Relaxed structures from a DFT study of Ge on Si's site next to Pt on Si's site in Si (Fd-3m)

They can include metastable forms and reference structures, such as a clean host or a free molecule. Learned potentials proposed many of the starting structures, and made any amorphous part.

A periodic cell (GePtSi214, charge +2), relaxed in HSE06:
216
Lattice="16.3327 0 0 0 0 16.3327 0 -16.3327 0" pbc="T T T"
Si 0.681 -15.651 0.685
Si 6.122 -15.65 0.677
Si 11.567 -15.652 0.682
Si 3.404 -12.928 0.68
Si 8.845 -12.929 0.681
Si 14.29 -12.929 0.682
Si 0.681 -10.211 0.677
Si 6.125 -10.208 0.68
Si 11.568 -10.207 0.681
Si 3.403 -7.487 0.681
Si 8.846 -7.486 0.68
Si 14.288 -7.483 0.677
Si 0.68 -4.765 0.682
Si 6.126 -4.765 0.681
Si 11.567 -4.765 0.68
Si 3.403 -2.041 0.682
Si 8.849 -2.043 0.677
Si 14.289 -2.042 0.685
Si 4.764 -14.29 2.04
Si 10.206 -14.291 2.042
Si 15.651 -14.289 2.041
Si 2.042 -11.567 2.039
Si 7.485 -11.568 2.041
Si 12.929 -11.568 2.042
Si 4.764 -8.847 2.041
Si 10.207 -8.847 2.041
Si 15.651 -8.849 2.039
Si 2.041 -6.126 2.041
Si 7.485 -6.126 2.041
Si 12.929 -6.126 2.04
Si 4.765 -3.403 2.041
Si 10.205 -3.403 2.039
Si 15.651 -3.405 2.04
Si 2.043 -0.68 2.04
Si 7.487 -0.68 2.039
Si 12.927 -0.68 2.041
Si 3.403 -15.651 3.399
Si 8.849 -15.65 3.405
Si 14.289 -15.651 3.397
Si 0.679 -12.926 3.397
Si 6.125 -12.929 3.401
Si 11.567 -12.929 3.402
Si 3.403 -10.207 3.401
Si 8.846 -10.208 3.402
Si 14.288 -10.211 3.405
Si 0.682 -7.487 3.401
Si 6.125 -7.486 3.401
Si 11.568 -7.487 3.401
Si 3.404 -4.766 3.4
Si 8.846 -4.765 3.401
Si 14.29 -4.765 3.399
Si 0.681 -2.042 3.395
Si 6.126 -2.044 3.401
Si 11.564 -2.041 3.397
Si 2.048 -14.279 4.751
Si 7.487 -14.29 4.762
Si 12.932 -14.294 4.761
Si 4.765 -11.567 4.761
Si 10.207 -11.569 4.763
Si 15.657 -11.573 4.767
Si 2.041 -8.847 4.762
Si 7.485 -8.847 4.762
Si 12.929 -8.848 4.762
Si 4.763 -6.125 4.763
Si 10.205 -6.127 4.761
Si 15.644 -6.128 4.76
Si 2.039 -3.4 4.758
Si 7.485 -3.403 4.762
Si 12.917 -3.41 4.751
Si 4.766 -0.673 4.76
Si 10.211 -0.686 4.767
Si 15.652 -0.681 4.75
Si 6.127 -15.651 6.123
Si 0.678 -15.643 6.098
Si 11.571 -15.641 6.127
Si 3.404 -12.927 6.122
Si 8.846 -12.928 6.123
Si 14.279 -12.932 6.127
Si 0.68 -10.206 6.123
Si 6.126 -10.207 6.123
Si 11.567 -10.208 6.123
Si 3.404 -7.488 6.122
Si 8.846 -7.487 6.123
Si 14.29 -7.489 6.123
Si 0.693 -4.772 6.116
Si 6.126 -4.766 6.122
Si 11.565 -4.766 6.122
Si 3.41 -2.055 6.116
Si 8.845 -2.041 6.123
Si 14.281 -2.04 6.098
Si 4.776 -14.279 7.478
Si 10.205 -14.293 7.488
Si 15.681 -14.291 7.488
Si 2.047 -11.561 7.479
Si 7.488 -11.567 7.485
Si 12.931 -11.566 7.488
Si 4.765 -8.847 7.485
Si 10.205 -8.849 7.485
Si 15.651 -8.848 7.483
Si 2.039 -6.13 7.488
Si 7.485 -6.126 7.485
Si 12.917 -6.137 7.478
Si 4.769 -3.4 7.488
Si 10.2 -3.409 7.479
Si 15.591 -3.435 7.453
Si 7.486 -0.68 7.483
Si 12.929 -0.71 7.488
Si 2.074 -0.62 7.453
Si 8.841 -15.651 8.846
Si 3.428 -15.643 8.848
Si 14.273 -15.635 8.841
Si 0.68 -12.911 8.846
Si 6.13 -12.926 8.847
Si 11.568 -12.93 8.835
Si 3.403 -10.206 8.846
Si 8.849 -10.211 8.845
Si 14.289 -10.203 8.846
Si 0.681 -7.493 8.846
Si 6.126 -7.487 8.844
Si 11.564 -7.491 8.847
Si 3.41 -4.772 8.833
Si 8.844 -4.765 8.847
Si 14.281 -4.79 8.848
Ge 0.723 -2.085 8.803
Si 6.132 -2.042 8.845
Si 11.55 -2.042 8.846
Si 2.039 -14.291 10.178
Si 7.486 -14.289 10.208
Si 12.924 -14.285 10.24
Si 4.759 -11.573 10.202
Si 10.21 -11.572 10.214
Si 15.651 -11.558 10.208
Si 2.043 -8.848 10.208
Si 7.487 -8.849 10.208
Si 12.927 -8.847 10.208
Si 4.766 -6.128 10.215
Si 10.211 -6.121 10.202
Si 15.652 -6.138 10.207
Si 7.486 -3.405 10.208
Si 12.929 -3.4 10.178
Si 4.776 -0.681 10.207
Si 10.196 -0.68 10.208
Pt 15.632 -0.66 10.228
Si 2.074 -3.435 10.268
Si 6.13 -15.651 11.57
Si 11.549 -15.651 11.57
Si 0.685 -15.635 11.586
Si 3.399 -12.932 11.58
Si 8.844 -12.929 11.569
Si 14.289 -12.91 11.57
Si 0.681 -10.203 11.57
Si 6.122 -10.211 11.571
Si 11.567 -10.206 11.569
Si 3.403 -7.489 11.569
Si 8.849 -7.483 11.571
Si 14.289 -7.491 11.57
Si 0.678 -4.79 11.578
Si 6.127 -4.765 11.569
Si 11.571 -4.761 11.58
Si 3.428 -2.04 11.578
Si 8.841 -2.042 11.57
Si 14.273 -2.047 11.586
Si 4.765 -14.294 12.927
Si 10.199 -14.284 12.937
Si 15.619 -14.285 12.935
Si 2.038 -11.566 12.928
Si 7.484 -11.568 12.93
Si 12.922 -11.561 12.937
Si 4.765 -8.848 12.93
Si 10.206 -8.846 12.93
Si 15.651 -8.847 12.932
Si 2.048 -6.137 12.942
Si 7.487 -6.126 12.93
Si 12.932 -6.127 12.927
Si 4.776 -3.41 12.942
Si 10.205 -3.4 12.927
Si 15.681 -3.4 12.93
Si 2.039 -0.71 12.93
Si 7.486 -0.68 12.932
Si 12.924 -0.648 12.935
Si 8.844 -15.652 14.292
Si 14.289 -15.651 14.31
Si 3.399 -15.641 14.288
Si 0.691 -12.93 14.291
Si 6.124 -12.929 14.292
Si 11.566 -12.928 14.293
Si 3.404 -10.208 14.292
Si 8.845 -10.207 14.291
Si 14.29 -10.206 14.292
Si 0.679 -7.491 14.295
Si 6.125 -7.487 14.291
Si 11.567 -7.486 14.292
Si 3.404 -4.766 14.294
Si 8.846 -4.765 14.292
Si 14.279 -4.761 14.288
Si 11.568 -2.053 14.291
Si 0.68 -2.042 14.31
Si 6.13 -2.041 14.295
Si 15.645 -11.572 15.649
Si 15.657 -6.121 15.648
Si 4.759 -0.686 15.648
Si 10.21 -0.674 15.649
Si 2.038 -14.293 15.654
Si 7.484 -14.291 15.653
Si 12.922 -14.284 15.66
Si 4.763 -11.569 15.652
Si 10.205 -11.567 15.654
Si 2.042 -8.849 15.654
Si 7.485 -8.847 15.652
Si 12.929 -8.846 15.653
Si 4.765 -6.127 15.654
Si 10.207 -6.125 15.652
Si 2.047 -3.409 15.659
Si 7.488 -3.403 15.654
Si 12.931 -3.4 15.654
Si 15.651 -0.68 15.663

A periodic cell (GePtSi214, charge +1, net moment 1 μB), relaxed in HSE06:
216
Lattice="16.3327 0 0 0 0 16.3327 0 -16.3327 0" pbc="T T T"
Si 0.689 -15.641 0.597
Si 6.129 -15.651 0.678
Si 11.565 -15.656 0.68
Si 3.412 -12.921 0.68
Si 8.848 -12.93 0.679
Si 14.294 -12.919 0.677
Si 0.682 -10.204 0.678
Si 6.123 -10.211 0.68
Si 11.569 -10.209 0.68
Si 3.404 -7.487 0.68
Si 8.835 -7.498 0.685
Si 14.289 -7.491 0.683
Si 0.678 -4.773 0.683
Si 6.124 -4.763 0.68
Si 11.538 -4.796 0.697
Si 3.413 -2.039 0.678
Si 8.843 -2.044 0.683
Ge 14.209 -2.14 0.776
Si 4.762 -14.294 2.034
Si 10.207 -14.289 2.041
Si 15.633 -14.317 2.009
Si 2.04 -11.57 2.034
Si 7.484 -11.572 2.039
Si 12.928 -11.567 2.043
Si 10.203 -8.854 2.043
Si 4.763 -8.85 2.04
Si 15.653 -8.848 2.042
Si 2.046 -6.129 2.042
Si 7.479 -6.129 2.043
Si 12.925 -6.138 2.047
Si 4.766 -3.405 2.044
Si 10.196 -3.409 2.047
Si 2.014 -0.7 2.008
Si 7.485 -0.681 2.042
Si 15.677 -3.467 2.105
Si 12.876 -0.659 2.097
Si 8.848 -15.654 3.401
Si 14.29 -15.656 3.41
Si 3.384 -15.649 3.381
Si 0.685 -12.948 3.382
Si 6.123 -12.933 3.4
Si 11.57 -12.932 3.402
Si 3.401 -10.21 3.401
Si 8.844 -10.213 3.404
Si 14.291 -10.209 3.402
Si 0.679 -7.487 3.403
Si 6.12 -7.489 3.404
Si 11.563 -7.496 3.408
Si 3.402 -4.764 3.402
Si 8.838 -4.77 3.408
Si 14.275 -4.8 3.438
Si 11.539 -2.058 3.433
Si 0.678 -2.044 3.411
Si 6.124 -2.042 3.402
Si 2.038 -14.296 4.757
Si 7.486 -14.292 4.76
Si 12.93 -14.288 4.766
Si 4.764 -11.57 4.759
Si 10.207 -11.573 4.764
Si 15.65 -11.581 4.751
Si 12.929 -8.854 4.768
Si 2.041 -8.848 4.761
Si 7.485 -8.849 4.764
Si 4.761 -6.126 4.765
Si 10.205 -6.128 4.767
Si 15.654 -6.146 4.784
Si 2.046 -3.404 4.767
Si 7.479 -3.404 4.768
Si 12.925 -3.409 4.777
Si 4.752 -0.683 4.75
Si 10.19 -0.68 4.781
Si 15.65 -0.684 4.769
Si 0.68 -15.653 6.123
Si 6.121 -15.653 6.115
Si 11.569 -15.654 6.124
Si 3.403 -12.93 6.117
Si 8.847 -12.933 6.124
Si 14.292 -12.93 6.124
Si 0.681 -10.213 6.116
Si 6.124 -10.209 6.124
Si 11.567 -10.213 6.127
Si 3.4 -7.486 6.125
Si 8.844 -7.489 6.127
Si 14.287 -7.499 6.138
Si 0.679 -4.764 6.125
Si 6.12 -4.766 6.128
Si 11.563 -4.77 6.134
Si 3.404 -2.041 6.125
Si 8.835 -2.046 6.136
Si 14.289 -2.045 6.129
Si 4.768 -14.289 7.478
Si 10.21 -14.292 7.485
Si 15.654 -14.29 7.483
Si 2.044 -11.566 7.478
Si 7.488 -11.569 7.484
Si 12.932 -11.571 7.487
Si 15.655 -8.852 7.491
Si 4.765 -8.845 7.484
Si 10.208 -8.848 7.487
Si 2.041 -6.122 7.486
Si 7.485 -6.125 7.487
Si 12.929 -6.129 7.492
Si 4.763 -3.401 7.488
Si 10.203 -3.404 7.492
Si 15.653 -3.404 7.487
Si 2.044 -0.679 7.483
Si 7.48 -0.679 7.491
Si 12.929 -0.681 7.486
Si 14.293 -15.651 8.842
Si 3.409 -15.649 8.838
Si 0.684 -12.925 8.837
Si 6.128 -12.929 8.843
Si 11.57 -12.932 8.848
Si 3.404 -10.205 8.843
Si 8.848 -10.209 8.847
Si 14.291 -10.209 8.847
Si 6.124 -7.485 8.847
Si 3.401 -4.762 8.849
Si 14.291 -4.763 8.848
Si 0.682 -2.04 8.842
Si 6.123 -2.042 8.849
Si 11.569 -2.041 8.848
Si 8.855 -15.652 8.851
Si 0.681 -7.477 8.851
Si 11.567 -7.489 8.851
Si 8.844 -4.766 8.852
Si 2.055 -14.279 10.19
Si 7.493 -14.289 10.205
Si 12.937 -14.293 10.208
Si 4.769 -11.564 10.202
Si 10.212 -11.569 10.207
Si 15.661 -11.563 10.201
Si 2.044 -8.839 10.205
Si 7.488 -8.845 10.207
Si 12.932 -8.849 10.209
Si 4.764 -6.121 10.208
Si 10.207 -6.126 10.211
Si 15.65 -6.112 10.22
Si 2.04 -3.396 10.209
Si 7.484 -3.401 10.21
Si 12.928 -3.405 10.205
Si 4.767 -0.672 10.204
Si 10.221 -0.683 10.219
Si 15.656 -0.676 10.2
Si 0.693 -15.639 11.542
Si 6.134 -15.65 11.564
Si 11.59 -15.648 11.586
Si 3.409 -12.924 11.562
Si 8.854 -12.93 11.568
Si 14.29 -12.917 11.555
Si 0.684 -10.199 11.563
Si 6.128 -10.205 11.568
Si 11.57 -10.209 11.57
Si 3.403 -7.479 11.569
Si 8.846 -7.486 11.572
Si 14.292 -7.486 11.568
Si 6.123 -4.762 11.571
Si 11.57 -4.763 11.57
Si 0.684 -4.743 11.587
Si 3.411 -2.042 11.561
Si 8.848 -2.041 11.569
Si 14.294 -2.039 11.558
Si 4.78 -14.279 12.918
Si 10.215 -14.295 12.934
Si 15.689 -14.261 12.9
Si 2.055 -11.551 12.917
Si 7.493 -11.566 12.927
Si 12.937 -11.569 12.931
Si 4.768 -8.839 12.927
Si 10.21 -8.847 12.93
Si 15.654 -8.844 12.928
Si 2.037 -6.118 12.934
Si 7.486 -6.121 12.931
Si 12.929 -6.128 12.926
Si 4.762 -3.396 12.932
Si 10.207 -3.402 12.927
Si 7.489 -0.679 12.928
Si 2.062 -0.644 12.908
Si 15.632 -3.371 12.956
Si 12.964 -0.698 12.956
Si 8.849 -15.653 14.292
Si 3.428 -15.64 14.279
Si 14.379 -15.633 14.272
Si 0.693 -12.903 14.278
Si 6.134 -12.925 14.288
Si 11.59 -12.947 14.287
Si 3.409 -10.199 14.288
Si 8.855 -10.212 14.291
Si 14.293 -10.204 14.289
Si 0.68 -7.485 14.292
Si 6.121 -7.477 14.291
Si 11.569 -7.486 14.293
Si 8.848 -4.763 14.293
Si 14.29 -4.772 14.294
Si 3.384 -4.743 14.288
Si 0.687 -1.959 14.282
Si 6.129 -2.04 14.29
Si 11.565 -2.042 14.295
Si 2.063 -14.268 15.615
Si 4.768 -11.565 15.643
Si 15.657 -11.561 15.648
Si 7.48 -8.852 15.65
Si 12.875 -3.46 15.63
Si 4.77 -0.677 15.648
Si 7.489 -14.29 15.65
Si 12.964 -14.317 15.669
Si 10.221 -11.581 15.654
Si 2.044 -8.844 15.65
Si 12.929 -8.848 15.652
Si 4.752 -6.112 15.655
Si 10.19 -6.143 15.651
Si 15.649 -6.13 15.655
Si 2.014 -3.37 15.672
Si 7.485 -3.404 15.652
Si 10.204 -0.684 15.655
Pt 15.605 -0.717 15.69

A periodic cell (GePtSi214, charge -1, net moment 1 μB), relaxed in HSE06:
216
Lattice="16.3327 0 0 0 0 16.3327 0 -16.3327 0" pbc="T T T"
Si 0.774 -15.559 0.509
Ge 14.166 -2.167 0.577
Si 6.129 -15.651 0.681
Si 11.563 -15.651 0.679
Si 3.467 -12.866 0.689
Si 8.846 -12.93 0.681
Si 14.293 -12.925 0.677
Si 0.682 -10.205 0.681
Si 6.139 -10.194 0.684
Si 11.57 -10.21 0.682
Si 3.403 -7.487 0.681
Si 8.823 -7.51 0.686
Si 14.289 -7.491 0.683
Si 0.682 -4.77 0.679
Si 6.123 -4.763 0.681
Si 11.491 -4.842 0.693
Si 3.408 -2.04 0.677
Si 8.842 -2.044 0.683
Si 4.771 -14.285 2.043
Si 10.205 -14.294 2.041
Si 15.688 -14.314 1.967
Si 2.048 -11.562 2.043
Si 7.487 -11.57 2.043
Si 12.935 -11.568 2.042
Si 10.206 -8.853 2.044
Si 4.763 -8.846 2.043
Si 15.652 -8.848 2.045
Si 2.039 -6.129 2.041
Si 7.481 -6.127 2.044
Si 12.922 -6.138 2.046
Si 4.765 -3.398 2.042
Si 10.196 -3.411 2.046
Si 15.629 -3.424 2.019
Si 7.485 -0.681 2.045
Si 12.909 -0.704 2.019
Si 2.019 -0.645 1.967
Si 14.309 -15.668 3.339
Si 0.665 -2.024 3.339
Si 3.39 -15.656 3.379
Si 8.847 -15.654 3.408
Si 0.677 -12.943 3.379
Si 6.13 -12.932 3.409
Si 11.574 -12.936 3.397
Si 3.401 -10.203 3.409
Si 8.849 -10.214 3.406
Si 14.292 -10.209 3.408
Si 0.679 -7.486 3.408
Si 6.119 -7.484 3.406
Si 11.568 -7.495 3.411
Si 3.397 -4.759 3.397
Si 8.838 -4.765 3.411
Si 14.29 -4.775 3.405
Si 6.124 -2.041 3.408
Si 11.558 -2.043 3.405
Si 2.039 -14.294 4.749
Si 12.952 -14.31 4.729
Si 2.023 -3.381 4.729
Si 15.651 -0.682 4.734
Si 7.488 -14.293 4.771
Si 4.763 -11.57 4.765
Si 10.213 -11.577 4.764
Si 15.658 -11.578 4.756
Si 12.931 -8.852 4.773
Si 2.04 -8.845 4.771
Si 7.485 -8.848 4.762
Si 4.756 -6.12 4.764
Si 10.208 -6.125 4.767
Si 15.645 -6.132 4.772
Si 7.481 -3.402 4.773
Si 12.929 -3.404 4.758
Si 4.755 -0.675 4.756
Si 10.201 -0.688 4.772
Si 0.676 -15.657 6.11
Si 6.12 -15.654 6.126
Si 11.584 -15.657 6.11
Si 3.398 -12.935 6.12
Si 8.854 -12.935 6.129
Si 14.295 -12.944 6.111
Si 0.679 -10.213 6.126
Si 6.125 -10.208 6.124
Si 11.571 -10.217 6.13
Si 3.398 -7.479 6.129
Si 8.846 -7.488 6.125
Si 14.29 -7.491 6.137
Si 6.116 -4.762 6.13
Si 11.571 -4.762 6.126
Si 0.676 -4.749 6.11
Si 3.389 -2.038 6.111
Si 8.843 -2.043 6.137
Si 14.295 -2.038 6.112
Si 4.758 -14.293 7.487
Si 10.224 -14.298 7.48
Si 15.654 -14.299 7.483
Si 2.04 -11.575 7.487
Si 7.489 -11.57 7.484
Si 12.937 -11.585 7.481
Si 15.653 -8.851 7.493
Si 4.763 -8.845 7.484
Si 10.209 -8.85 7.485
Si 2.035 -6.109 7.48
Si 7.483 -6.124 7.485
Si 12.932 -6.12 7.493
Si 4.748 -3.397 7.481
Si 10.213 -3.401 7.493
Si 15.652 -3.395 7.485
Si 2.034 -0.679 7.483
Si 7.482 -0.68 7.493
Si 12.938 -0.681 7.485
Si 8.862 -15.656 8.846
Si 6.126 -12.931 8.843
Si 3.402 -10.208 8.843
Si 8.849 -10.21 8.848
Si 14.294 -10.222 8.845
Si 0.677 -7.471 8.846
Si 6.123 -7.484 8.848
Si 11.569 -7.487 8.846
Si 8.846 -4.764 8.846
Si 6.111 -2.039 8.845
Si 3.394 -15.653 8.85
Si 14.298 -15.658 8.856
Si 0.681 -12.939 8.85
Si 11.58 -12.942 8.853
Si 3.391 -4.753 8.853
Si 14.293 -4.753 8.855
Si 0.675 -2.035 8.856
Si 11.58 -2.04 8.855
Si 2.034 -14.3 10.223
Si 7.496 -14.292 10.198
Si 12.94 -14.3 10.226
Si 4.765 -11.568 10.204
Si 10.214 -11.575 10.204
Si 15.653 -11.578 10.213
Si 12.932 -8.856 10.199
Si 2.041 -8.838 10.198
Si 7.486 -8.847 10.208
Si 4.759 -6.119 10.204
Si 10.208 -6.125 10.208
Si 15.654 -6.11 10.22
Si 2.033 -3.393 10.226
Si 7.477 -3.401 10.199
Si 12.943 -3.391 10.23
Si 4.755 -0.68 10.213
Si 10.224 -0.679 10.22
Si 15.654 -0.679 10.233
Si 0.679 -15.654 11.606
Si 6.133 -15.65 11.557
Si 11.595 -15.666 11.602
Si 3.405 -12.928 11.566
Si 8.854 -12.935 11.565
Si 14.305 -12.942 11.589
Si 0.683 -10.2 11.557
Si 6.125 -10.208 11.568
Si 11.573 -10.213 11.566
Si 3.398 -7.48 11.565
Si 8.847 -7.486 11.57
Si 14.29 -7.493 11.557
Si 6.12 -4.76 11.566
Si 11.569 -4.764 11.569
Si 0.667 -4.739 11.602
Si 3.39 -2.028 11.589
Si 8.84 -2.043 11.557
Si 14.299 -2.034 11.613
Si 4.78 -14.287 12.918
Si 10.214 -14.294 12.932
Si 2.047 -11.553 12.918
Si 7.494 -11.57 12.925
Si 12.933 -11.573 12.931
Si 10.21 -8.852 12.926
Si 4.764 -8.839 12.925
Si 15.653 -8.846 12.924
Si 2.039 -6.119 12.932
Si 7.481 -6.123 12.926
Si 12.93 -6.138 12.918
Si 4.76 -3.4 12.931
Si 10.195 -3.403 12.918
Si 7.487 -0.68 12.924
Si 15.649 -14.304 12.981
Si 15.665 -3.363 13.005
Si 2.029 -0.685 12.982
Si 12.97 -0.668 13.005
Si 8.848 -15.655 14.29
Si 3.424 -15.634 14.284
Si 0.7 -12.909 14.284
Si 6.134 -12.925 14.287
Si 11.561 -12.922 14.293
Si 3.408 -10.199 14.287
Si 8.847 -10.207 14.29
Si 14.294 -10.207 14.288
Si 0.678 -7.485 14.29
Si 6.126 -7.486 14.29
Si 11.566 -7.492 14.289
Si 3.411 -4.772 14.293
Si 8.841 -4.767 14.289
Si 14.277 -4.781 14.286
Si 11.552 -2.056 14.287
Si 6.126 -2.039 14.288
Si 14.342 -15.658 14.412
Si 0.675 -1.991 14.412
Si 2.151 -14.182 15.631
Si 15.657 -11.564 15.649
Si 4.8 -11.533 15.645
Si 7.482 -8.851 15.648
Si 10.161 -6.172 15.648
Si 12.793 -3.54 15.62
Si 4.769 -0.676 15.649
Si 7.489 -14.291 15.65
Si 12.919 -14.277 15.658
Si 10.203 -11.564 15.653
Si 2.042 -8.844 15.65
Si 12.93 -8.85 15.651
Si 4.769 -6.13 15.653
Si 15.647 -6.129 15.653
Si 2.056 -3.415 15.658
Si 7.483 -3.403 15.651
Si 10.204 -0.686 15.653
Pt 15.661 -0.672 15.774
